First-principles data

According to DFT-r2SCAN, Nb substituting for Ti in TiVFeCo (F-43m) (1 in 8) (remark: doubtful) has an energy of substitution of 0.7 eV.
At the DFT-HSE06 level, the (010) surface of Sc2FeSi2 (C2/m) (3.9 Å film) shows a calculated VBM–CBM gap of 0.0 eV.
According to r²SCAN+D3(BJ)-ATM, the (010) surface plane of La2ScInO6 (P21/c) (11.3 Å film) has a calculated lowest direct bandgap of 3.318 eV.
At the DFT-HSE06 level, Pd2CoCuO4 (P2/m) shows a highest spin moment of any atom of 0.962 Bohr magnetons.
According to DFT-r2SCAN, the (10-10) surface of Pb6Se5Te (P-3m1) (11.3 Å film) has an E_vac − E_CBM of 4.0 eV.
According to WC, Zr substituting for Ba in Ba4BiSe2 (I41/amd) (1 in 16) has a D(E) averaged from about 0.4 eV below to about 0.4 eV above E_F of 0.665 states/eV per atom.
According to DFT-r2SCAN, the V(Cs)[0] defect in cubic caesium cadmium chloride (35-atom cell) (remark: doubtful) has a total spin moment per cell of 0.352 Bohr magnetons and a highest spin moment of any atom of 0.016 Bohr magnetons.
According to DFT-PBEsol, the Fe(Pd) defect in CoPdNi2 (P-6m2) (1 in 9) (remark: doubtful) has a total spin moment per cell of 32.93 Bohr magnetons.
According to optB88-vdW, Ca2Ir2GaSi (P4mm) has a D(E) averaged from about 0.4 eV below to about 0.4 eV above E_F of 0.407 states/eV per atom.
According to DFT-PBEsol, Mo6ScCo17 (C2) has a D(E) averaged from about 0.4 eV below to about 0.4 eV above E_F of 1.007 states/eV per atom.
According to optB88-vdW, the (010) surface plane of La2RhSn4 (Amm2) (6.9 Å film) (remark: doubtful: it includes the strain energy of another functional's geometry) has a surface energy of 1.0 J/m^2.
According to BEEF-vdW, the Ti(Ni) defect in Ba3NiO4 (R-3c) (1 in 4) (remark: doubtful: the run may have ended in a false, metastable or unconverged electronic or spin state) has a calculated maximum gap around the Fermi energy of 0.717 eV and a calculated E_gap (HOMO-LUMO) of 0.000 eV.
According to DFT-r2SCAN, a neutral N vacancy (site 4 of 4) in Sc6AlN7 (C2/m) (42-atom cell, from the pure elements) has a ΔE_f of 3.3 eV.
At the DFT-PBEsol level, the Pt(i)[0] defect in tetragonal platinum monosulfide (under +1.5% of biaxial strain in the (001) plane, 32-atom cell) shows a maximum atomic displacement in the host lattice of 1.215 Å.
According to DFT-PBEsol, the (100) surface of Y2VAsO8 (I-4m2) (3.5 Å film) has an E_vac − E_CBM of 3.5 eV.
According to r²SCAN+rVV10, the (100) surface plane of PtNi3 (I4/mmm) (3.6 Å film) (remark: doubtful: it includes the strain energy of another functional's geometry) has a surface energy of 2.7 J/m^2.
According to DFT-HSE06, the Hg(Na) defect in CsKNa2Te2 (C2/m) (1 in 8) (remark: doubtful) has a total spin moment per cell of 0.500 Bohr magnetons and a highest spin moment of any atom of 0.106 Bohr magnetons.
According to DFT-HSE06, the (001) surface plane of PdAu2Zn6 (C2/m) (7.8 Å film) has a D(E) averaged from about 0.2 eV below to about 0.2 eV above E_F of 0.249 states/eV per atom.
According to DFT-r2SCAN, the Te(Hg)[0] defect (next to 2 Se and 2 Te) in Hg2Zn4SeTe5 (Cm) (36-atom cell) has an average displacement of first-nearest-neighbor atoms away from the defect site of 0.172 Å and a maximum atomic displacement in the host lattice of 0.437 Å.
According to SCAN, K2MgZrSeS3 (Pm) (remark: doubtful: it includes the strain energy of another functional's geometry) has an energy of mixing ΔE_mix (reference states: K2MgZrS4 and K2MgZrSe4, both in space group P2/m) of 2.017 meV/atom.
According to DFT (LDA), the (100) surface plane of In2AlNAs2 (I-4m2) (5.9 Å film) has an ionization potential (IP) of 4.8 eV.
At the r²SCAN+D3(BJ)-ATM level, the Cd(Ga) defect in chalcopyrite silver gallium diselenide (I-42d) (1 in 10) shows a calculated maximum gap around the Fermi energy of 0.852 eV and a calculated E_gap (HOMO-LUMO) of 0.000 eV. Experimentally, undoped AgGaSe2 (chalcopyrite, I-42d) has a band gap of 1.8 eV (298 K, direct).
At the DFT-r2SCAN level, the Pt(Mg) defect in zinc blende magnesium selenide (1 in 27) shows a total spin moment per cell of 2 Bohr magnetons and a highest spin moment of any atom of 0.926 Bohr magnetons.
According to DFT (LDA), Au3Ag (P63/mmc) (remark: doubtful) has a D(E) averaged from about 0.4 eV below to about 0.4 eV above E_F of 0.227 states/eV per atom.